compound, space group, case, functional, remark, result
interstitial Ag in amorphous Ni50Ta50, -, "relaxation started from the biggest holes in the network, averaged over sites", r²SCAN, a learned potential made the glass, Bader charge of Ag at rest -0.69 e; QTAIM atomic volume of Ag at the equilibrium position 17.4 Å^3; magnetic moment of Ag at rest (not at a saddle point) 0 Bohr magnetons; dNN of Ag at its relaxed site 2.52 Å
cleavage of the Mo–O bond by HF in water for the MoO2(OH)-OMoO2OH cluster model of MoO3, -, "2 additional explicit H₂O, etchant at 1 mol L⁻¹, path starting with binding of the new group at the metal center", ωB97M-V/SMD//B3LYP-D4, "this method missed its lab check; includes the metal's uptake of water; the metal may hold too few waters; forms with a further bridge, which can be much lower, were left out", "reactant-complex free energy at 25 °C, referenced to the free reactants 6.7 kJ/mol; G(TS1) − G(separated reactants) for Mo–F bond formation with H transfer at 25 °C 26.9 kJ/mol; Gibbs energy with respect to the infinitely separated reactants of the intermediate with the bond intact and a new group other than water coordinated to the metal at 25 °C -23.1 kJ/mol; Gibbs free energy ΔG at 25 °C of the second transition state, in which the Mo–O bond breaks and H is transferred, referenced to infinitely separated reactants 22.5 kJ/mol; Gibbs energy ΔG of the post-reactive complex relative to the reactants at infinite separation (25 °C) 4.0 kJ/mol"
Ru(0001) slab with an ordered (2×2) overlayer of O adatoms in threefold hcp positions (¼ monolayer), -, "Cl atom (in CH3ClSi; bonded to Si, and to Ru of the surface) of reacted SiMeCl3 (split into CH3ClSi (on O and Ru) and 2 × Cl (on Ru)), surface coverage 0.99 nm⁻²", RPBE ΔSCF on r2SCAN+rVV10 geometries, "its lab check passed, but had no case like this; other products may be lower", "binding energy of the Cl 2p3/2 photoemission line (zero at the Fermi level, calibrated using one measured line) 198.79 eV"
"In-Ga-Zn oxide (amorphous, 1:1:4 metal atomic ratio)", -, "84 O atoms, defect-free, melt-quenched sample 6", HSE06 on r2SCAN geometries, such values missed their lab check; a learned potential made the glass, site-averaged absolute value of C_Q for ¹⁷O (all O sites) 3.14 MHz; average magnitude of C_Q(¹⁷O) for the 25 O atoms bonded to 3 metals 4.61 MHz; average magnitude of C_Q(¹⁷O) for the 59 O atoms bonded to 4 metals 2.51 MHz
"Si(110), with one H on each top Si atom", -, "surface Si atom (bonded to 4 Si, and to Ru of the adsorbate; 1.9 Å below the adsorbate-free surface's top heavy atom) beside reacted RuO4 (split into HO3Ru (with H from the slab, on Si) and O (on Si)), coverage 0.80 per nm²", r2SCAN on r2SCAN+rVV10 geometries, other products may be lower, "net Bader charge of the silicon atom in the ground state -0.20 e; net Bader charge of the core-ionized silicon atom, core-hole charge included -1.18 e"
the first intermediate in the aqueous cleavage of the Si-Si bond of SiF3-SiH(SiH3)2 (a cluster model of silicon) by F⁻, -, "3 further explicit waters, etchant at 1 mol/L, associative path; at this point: adduct", B3LYP-D4/C-PCM, -, silicon–silicon separation along the bond to the leaving group 2.343 Å
the aqueous equilibrium [Sn(C6H4O2)(H2O)2] + C6H4O2²⁻ ⇌ [Sn(C6H4O2)2]²⁻ + 2 H2O, -, "ligand, in any protonation state: catecholate", ωB97M-V/C-PCM//B3LYP-D4 with no outer waters, the same calculation in ωB97M-V/SMD missed its lab check, decadic logarithm of the complexation constant at 25 °C 26.9
monoclinic hafnium oxide, "P21/c, No. 14", "Ba–Ta defect pair (Ba_{Hf}–Ta_{Hf}), μ_tot(q = 0) = 1 μB, μ_tot(q = -1) = 0 μB, q = -1 in a metastable atomic configuration", r²SCAN, one charge is never the lowest (negative U); this method missed its lab check, (0/-) charge transition level above the VBM 0.75 eV; (0/-) charge transition level below the CBM 3.83 eV
"In-Ga-Zn oxide (amorphous, 1:4:1 metal atomic ratio)", -, "Ga atom (neighbours O at 1.84, 1.86 and 1.89 Å; H at 1.59 Å; nearest metal Ga at 3.06 Å; 1.59 Å from the defect) at an O vacancy holding one H (charge -1; as H on metal; the missing O was bonded to 1 In and 3 Ga; nearest metals Ga at 1.8 Å, Ga at 2.0 Å, In at 2.5 Å, Ga at 2.5 Å and Ga at 3.1 Å)", HSE06 ΔSCF on r2SCAN geometries, "not checked against measurements; a learned potential made the glass; metals trap two of the electrons, and in HSE06 such forms are almost never as stable as charge +1; without the cell's charged background, about 0.2 eV higher per unit of positive charge", Ga 2p core-level shift (CLS) from the mean Ga binding energy in the pristine film -0.14 eV
I* on Si-terminated CoSi2(111) with Cl preadsorbed at a coverage of 9.0 nm⁻², -, simulation cell of 1.12 nm² in the surface plane, rev-vdW-DF2, "this method missed its lab check on clean surfaces; the surface itself rearranges; the layer rearranges into a higher form than its reference, and a lower one may exist; may include a further rebuilding of the surface", adsorbate binding energy (negative = attractive) -1.13 eV; ΔE_ads relative to the clean surface (positive = weaker adsorption) 1.39 eV
"In-Ga-Zn oxide (amorphous, 3:1:2 metal atomic ratio)", -, "O atom (bonded to 2 In and 2 Zn; 3.19 Å from the defect) at an O vacancy with one H 3.3 Å away (charge -1; as H on metal; the missing O was bonded to 3 In and 1 Zn; the metals nearest to the vacant site are In at 1.7 Å, In at 2.1 Å, In at 2.5 Å, In at 2.7 Å and Zn at 3.7 Å)", HSE06 on r2SCAN geometries, "such values missed their lab check; a learned potential made the glass; it may ionize in a larger cell; metals trap two of the electrons, and in HSE06 such forms are almost never as stable as charge +1", C_Q (e²qQ/h) of ¹⁷O -1.61 MHz
Ag at one outermost-plane Si site of the Si-terminated hexagonal MoSi2(10-11) slab, -, -, rev-vdW-DF2, -, Δz of Ag from the topmost clean-surface atoms (positive outward) 0.39 Å; distance of Ag from the ideal lattice position 0.42 Å; shortest d(Ag–Si) 2.56 Å; shortest d(Ag–Mo) 2.81 Å; Ag Bader charge -0.09 e; maximum atomic displacement d_max in the host 0.23 Å
amorphous In-Ga-Zn oxide (In:Ga:Zn = 3:2:1), -, "O atom (bonded to 3 In and 1 Ga; 2.92 Å from the defect) at an O vacancy holding one H (charge +1; as H on metal; the missing O was bonded to 2 In and 1 Ga; nearest metals In at 1.9 Å, In at 2.1 Å, Ga at 2.7 Å, Ga at 3.1 Å and Ga at 3.4 Å)", LAK on r2SCAN geometries, such values missed their lab check; a learned potential made the glass, C_Q (e²qQ/h) of ¹⁷O 2.88 MHz
a single Cu adatom on one layer of pseudomorphic Co on Rh(111), -, -, RPBE, the same calculation in r2SCAN+rVV10 missed its lab check on metal adatoms; the added element's arrangement is assumed, Eb of the adatom relative to the free atom (negative = bound) -2.684 eV
"HfO2 in the polar orthorhombic Pca2_1 structure with Al replacing 3.12% and Y replacing 3.12% of the cations, charge-balanced by vacancies on 1.56% of the O sites", -, "cell relaxed to zero stress, single Hf30AlYO63 SQS, lowest-energy polarization inversion path found with no imposed uniformity, 32 f.u.", GGA-PBEsol, not checked against measurements, "transition-state energy for polarization switching, relative to the initial polar state 42.5 meV per formula unit"
reactant complex of the gas-phase ligand exchange ScCp2Cl + AlH3 → ScHCpCl + AlH2Cp, -, spin multiplicity 1, ωB97X-D3(BJ), -, entropy change from the isolated reactants at 298 K and 1 bar -166.2 J/(mol K); additional inter-reactant Sc–Al bond distance 3.02 Å; Mayer bond order of the extra scandium–aluminum bond connecting the two reactant fragments 0.22; additional inter-reactant Cl–Al bond distance 2.27 Å; Mayer bond order of the extra chlorine–aluminum bond connecting the two reactant fragments 0.66; Hirshfeld charge of the first reactant fragment 0.16 e